Q: What does LAK with a full core hole on r2SCAN geometries give for an O atom (neighbours Ga at 1.84 Å (which has 4 O), Zn at 2.04 Å (5 O), In at 2.13 Å (6 O)) in amorphous-phase InGaZnO4 (defect-free, quenched sample 8, 1 eV broadening, energy scale calibrated to ZnO's measured peak) (remark: not checked against measurements; a learned potential made the glass)?
A: The absolute height of the 1st of 2 peaks in the oxygen K-edge absorption spectrum is 1.05 Mb and the O K-edge XAS intensity at the top of peak 2 of 2 (as a cross section) is 0.67 Mb.